Computed values

Sc3Ni [Immm] by r²SCAN => width of hyperbolic range 0.00 eV, mean interband ε2 from 800 to 2500 nm 26
ScMgNi2 [P4/mmm] by r²SCAN => width of hyperbolic range 0.00 eV, mean interband ε2 from 800 to 2500 nm 21
AgHf$_{2}$Mg [P4mm] by r²SCAN => width of hyperbolic range 0.00 eV, mean interband ε2 from 800 to 2500 nm 31
CaIn$_{5}$La$_{6}$ [Immm] by r²SCAN => width of hyperbolic range 0.00 eV, mean interband ε2 from 800 to 2500 nm 39
Pd$_{3}$Sc$_{2}$Zn [P-3m1] by r²SCAN => width of hyperbolic range 0.00 eV, mean interband ε2 from 800 to 2500 nm 29
Ag$_{5}$BaY$_{4}$ [P4/mmm] by r²SCAN => width of hyperbolic range 0.00 eV, mean interband ε2 from 800 to 2500 nm 27
Ni$_{2}$Zn$_{3}$Zr$_{3}$ [P-62m] by r²SCAN => width of hyperbolic range 0.00 eV, mean interband ε2 from 800 to 2500 nm 35
Ag$_{3}$BaGa [Imma] by r²SCAN => width of hyperbolic range 0.00 eV, mean interband ε2 from 800 to 2500 nm 35
Ag$_{5}$CaY$_{4}$ [P4/mmm] by r²SCAN => width of hyperbolic range 0.00 eV, mean interband ε2 from 800 to 2500 nm 29
Ca4LaY3Se8 [R-3m] by r2SCAN+rVV10 => width of hyperbolic range 0.00 eV, mean interband ε2 from 800 to 2500 nm 3.0
Sr2MgAg4Al3 [P-4m2] by r²SCAN => width of hyperbolic range 0.00 eV, mean interband ε2 from 800 to 2500 nm 32
Ag$_{4}$AlSn$_{3}$Sr$_{2}$ [P-4m2] by r²SCAN => width of hyperbolic range 0.00 eV, mean interband ε2 from 800 to 2500 nm 27
Ga$_{3}$IrSc$_{4}$ [Pmm2] by r²SCAN => width of hyperbolic range 0.00 eV, mean interband ε2 from 800 to 2500 nm 39
AlNi$_{2}$ [Pnma] by r²SCAN => width of hyperbolic range 0.00 eV, mean interband ε2 from 800 to 2500 nm 44
Ge$_{6}$Ho$_{2}$Ni [Amm2] by r²SCAN => width of hyperbolic range 0.00 eV, mean interband ε2 from 800 to 2500 nm 39
Al$_{3}$Te$_{4}$ [R-3m] by r2SCAN+rVV10 => width of hyperbolic range 0.58 eV, mean interband ε2 from 800 to 2500 nm 6.8
BaInRh [C2/m] by r²SCAN => width of hyperbolic range 0.00 eV, mean interband ε2 from 800 to 2500 nm 26
CuGe$_{4}$Pd$_{3}$Sr$_{2}$ [P-4m2] by r²SCAN => width of hyperbolic range 0.00 eV, mean interband ε2 from 800 to 2500 nm 20
BiGa$_{3}$Pd$_{4}$Sr$_{2}$ [P-4m2] by r²SCAN => width of hyperbolic range 0.00 eV, mean interband ε2 from 800 to 2500 nm 44
Mg$_{5}$Pt$_{2}$Y [Immm] by r²SCAN => width of hyperbolic range 0.00 eV, mean interband ε2 from 800 to 2500 nm 40
AlIr$_{3}$Zr$_{2}$ [P6$_{3}$/mmc] by r²SCAN => width of hyperbolic range 0.00 eV, mean interband ε2 from 800 to 2500 nm 43
Pd$_{2}$Rh$_{2}$Ru [P-3m1] by r²SCAN => width of hyperbolic range 0.00 eV, mean interband ε2 from 800 to 2500 nm 100
CaInZn$_{3}$ [Cmme] by r²SCAN => width of hyperbolic range 0.00 eV, mean interband ε2 from 800 to 2500 nm 28
Cu$_{3}$La$_{2}$Zn$_{5}$ [P-4m2] by r²SCAN => width of hyperbolic range 0.00 eV, mean interband ε2 from 800 to 2500 nm 48